{"formula": "slab model of the tetragonal HfO2 (001) surface (P42/nmc, free-standing, 6 cation layers)", "case": "indexed on a 3.6 × 3.6 × 5.2 Å cell, with 2 HF taken up on each face per 25 Å² cell", "xc": "r²SCAN+rVV10", "remark": "not checked against measurements; it may have no barrier to the lower form; only metastable", "interlayer separation Δz between cation planes 1 and 2 (plane 1 at the surface, two-face average) [Å]": 2.763, "interlayer separation Δz between cation planes 2 and 3 (plane 1 at the surface, two-face average) [Å]": 2.537, "interlayer separation Δz between cation planes 3 and 4 (plane 1 at the surface, two-face average) [Å]": 2.541}
{"formula": "isolated slab with 8 metal-atom layers built from bulk P21/c ZrO2 in the (110) orientation", "case": "with 4 H2O taken up on each face per 39 Å² cell", "xc": "r²SCAN+rVV10", "remark": "not checked against measurements", "interlayer separation Δz between cation planes 1 and 2 (plane 1 at the surface, two-face average) [Å]": 1.558, "interlayer separation Δz between cation planes 2 and 3 (plane 1 at the surface, two-face average) [Å]": 2.088, "interlayer separation Δz between cation planes 3 and 4 (plane 1 at the surface, two-face average) [Å]": 1.546, "interlayer separation Δz between cation planes 4 and 5 (plane 1 at the surface, two-face average) [Å]": 2.104}